First-principles data

| formula | space group | system | method | remark | result |
|---|---|---|---|---|---|
| formation of the Ir(CO)3⁺/Br⁻ ion pair in electron collisions with free IrBr(CO)3 molecules | - | - | CCSD(T)//ωB97X-D3(BJ) | not checked against measurements | thermochemical threshold energy at 0 K 7.88 eV |
| aqueous oxidation of the Si-Si bond of SiH2(OH)-SiH2CH3 (a cluster model of carbon-doped silicon) by peracetic acid | - | 3 more waters included explicitly, 1 mol dm⁻³ etchant, oxidation proceeds stepwise | ωB97M-V/SMD//B3LYP-D4 | this method missed its lab check; the change with temperature is unreliable | Gibbs energy barrier at 80 °C (largest rise from the reactants or any minimum reached first) 84.3 kJ/mol; log10 of the Eyring rate per bond in s⁻¹ (80 °C, 1 mol/L of etchant) 0.4 |
| Al3Ni | Pnma | vacant nickel site | r²SCAN + dilute-defect thermodynamics | not checked against measurements | effective formation energy at low temperature (stoichiometric crystal) 1.12 eV |
| gas-phase dissociation MoF5(SMe) → MoF5 + SMe | - | - | r²SCAN-D4//ωB97X-D3(BJ) | not checked against measurements | bond dissociation energy at 0 K 1.73 eV |
| Si(100)-(2×1):H with one H bonded to each Si of every dimer | - | gain peak (mostly the wag of CH2 bonded to C and Si) in the infrared difference spectrum (after less before, reacting groups only, field normal to the surface, 20 cm-1 line width) of the step Si-H* + Si(nPr)Cl3 → Si-Si(nPr)Cl2* + HCl, A_cell = 1.2 nm² | r²SCAN+rVV10 | not checked against measurements; this method's intensities are noisy on Si and Ge, and weak ones by twofold or more; the product may have lower forms | infrared intensity gained (per cell, as that of one line of the same height) 1.6 km/mol |
| non-crystalline SiO2 | - | reaction Si-O + HBr → Si-Br + H-O of one molecule with one Si-O bond, in the reactant complex for cleavage of one typical Si–O bond (length 1.6 Å, Si–O–Si angle 165°, Si center bound to 4 O, departing O to 2 Si) | r²SCAN+rVV10 | a learned potential made the glass | Bader charge of the attacked Si 3.26 e; Bader charge of the leaving O -1.65 e; Bader charge of the molecule's Br -0.18 e; Bader charge of the transferred H 0.19 e |
| Ir | Fm-3m | P randomly substituted for Ir, 12.0 defects per 100 lattice sites | r²SCAN on PBEsol geometries | many defects may have changed form on relaxing; not fully relaxed | density of states at the Fermi level 0.81 states/(eV atom) |
| beta-Si3N4 | P6_3/m | germanium replacing silicon, N_defect = 1E+20 cm-3, zero defect charge | PBEsol (partly with r²SCAN force constants) + T-matrix and Boltzmann transport | the same calculation in r2SCAN missed its lab check; this method makes the pure crystal's conductivity far too high | lattice thermal conductivity at 300 K (perpendicular to c) 68.7 W/(m K); lattice thermal conductivity at 300 K (along c) 129 W/(m K) |
| clean (0001) surface of cobalt | - | reaction MoO2Cl2 → MoO2Cl* + Cl* at a full inhibitor layer of acetic acid (bound by AcOH → C2H3O2* + ½ H2; 6.8 per nm²), 1.47 nm² supercell, gas pressure 10 Pa | transition-state theory on rev-vdW-DF2//r²SCAN+rVV10 | not checked against measurements; from a constrained structure, not a true saddle; the adsorbed precursor is ionized, so this holds only at about one per cell; the product can fall back, so it assumes a further step that takes 1 s; the top may be a constrained point on the way into the layer; with estimated vibrations | log10 of the net rate per site in s⁻¹, ignoring competing reactions (250 °C) -14.4; log10 of the net rate per site in s⁻¹, ignoring competing reactions (400 °C) -14.2; log10 of the net rate per site in s⁻¹, ignoring competing reactions (550 °C) -14.0 |
| Al(111) surface carrying 4.8 adsorbed iodine atoms per nm², with no termination before adsorption | - | A = 0.83 nm² per surface cell | r²SCAN+rVV10 | from a provisional projection | mean I-Al ICOHP (added I bonded to 1 Al) -4.62 eV; mean I-Al bond order ICOBI (added I bonded to 1 Al) 0.74 |
| clean (110) surface of tungsten | - | reaction [C8H20NSi]* + Hf(NMe2)4 → NMe2* + [C8H20NSi]Hf(NMe2)3* (Hf(NMe2)4 = tetrakis(dimethylamido)hafnium) at a full inhibitor layer of butyl(dimethylamino)dimethylsilane (bound by SiMe2(nBu)(NMe2) → SiC8H20N* + ½ H2; 2.0 per nm²), less one molecule per cell,, slab cell with a surface area of 1.48 nm² | optB88-vdW//r²SCAN+rVV10 | not checked against measurements | reaction energy (from the separated reactants to the adsorbed products) -0.41 eV |
| adsorbed SiHCl3 on bare Ru(0001) | - | non-dissociative adsorption, θ = 0.99 nm⁻² | r²SCAN+rVV10 | this method missed its lab check; at best metastable, as a reacted form is lower in r2SCAN+rVV10 | adsorption energy (negative if bound) -0.78 eV |